{"compound": "WMoS₄", "system": "two-dimensional crystal, +0.75% biaxial strain in its plane", "method": "PET-OMat-S (machine-learned potential)", "energy difference ΔE with respect to the unstrained lattice [meV/atom]": 1.556, "mean normal membrane stress (tension positive) [N/m]": 1.127}
{"compound": "MgZnTe2", "space_group": "P3m1", "system": "-0.8% biaxial strain in the (0001) plane", "method": "PBE+D3(BJ)", "energy difference ΔE with respect to the unstrained lattice [meV/atom]": 1.237, "average in-plane normal stress (+ tensile, − compressive) [GPa]": -0.658}
{"compound": "Ga₃PAs₂", "space_group": "P3m1", "system": "+1.5% biaxial strain in the (0001) plane, other dimensions held", "method": "PET-MAD-S 1.6 (machine-learned potential)", "energy difference ΔE with respect to the unstrained lattice [meV/atom]": 4.988, "average in-plane normal stress (+ tensile, − compressive) [GPa]": 2.376}
{"compound": "Sn₂Ge₃Si₃", "space_group": "Cm", "system": "+1.2% uniaxial strain along [100]", "method": "PET-MAD-S 1.6 (machine-learned potential)", "energy difference ΔE with respect to the unstrained lattice [meV/atom]": 1.217, "applied uniaxial stress (σ > 0 for tension) [GPa]": 1.307}
{"compound": "CuPt-ordered InAlP2", "space_group": "R3m", "system": "-4.5% biaxial strain in the (0001) plane", "method": "GFN1-xTB (tight binding)", "energy difference ΔE with respect to the unstrained lattice [meV/atom]": 43.18, "average in-plane normal stress (+ tensile, − compressive) [GPa]": -6.849}
{"compound": "wurtzite LiF", "system": "-1% biaxial strain in the (11-20) plane", "method": "PBEsol", "energy difference ΔE with respect to the unstrained lattice [meV/atom]": 0.699, "average in-plane normal stress (+ tensile, − compressive) [GPa]": -0.652}
{"compound": "altaite (PbTe)", "system": "+0.5% biaxial strain in the (001) plane", "method": "PET-OMat-S (machine-learned potential)", "energy difference ΔE with respect to the unstrained lattice [meV/atom]": 0.546, "average in-plane normal stress (+ tensile, − compressive) [GPa]": 0.485}
{"compound": "Ga₃AlAs₄", "space_group": "Pm", "system": "+1% biaxial strain in the (001) plane", "method": "GFN1-xTB (tight binding)", "energy difference ΔE with respect to the unstrained lattice [meV/atom]": 1.813, "average in-plane normal stress (+ tensile, − compressive) [GPa]": 1.145}
{"compound": "InGa₃AlSb₅", "space_group": "Imm2", "system": "+1.2% biaxial strain in the (001) plane", "method": "MACE-MPA-0 (machine-learned potential)", "energy difference ΔE with respect to the unstrained lattice [meV/atom]": 1.704, "average in-plane normal stress (+ tensile, − compressive) [GPa]": 0.728}
{"compound": "Zn₅S₂Se₂Te", "space_group": "I-4m2", "system": "+3% uniaxial strain along [001]", "method": "Stillinger-Weber (force field)", "energy difference ΔE with respect to the unstrained lattice [meV/atom]": 3.991, "applied uniaxial stress (σ > 0 for tension) [GPa]": 1.861}
{"compound": "Bi₆Te₅Se", "space_group": "P3m1", "system": "+2% uniaxial strain along [1-100]", "method": "LDA", "energy difference ΔE with respect to the unstrained lattice [meV/atom]": 2.202, "applied uniaxial stress (σ > 0 for tension) [GPa]": 1.102}
{"compound": "WMoSi4", "space_group": "P2", "system": "-1.5% biaxial strain in the (001) plane", "method": "revPBE", "remark": "doubtful: it includes the strain energy of another functional's geometry", "energy difference ΔE with respect to the unstrained lattice [meV/atom]": 20.19}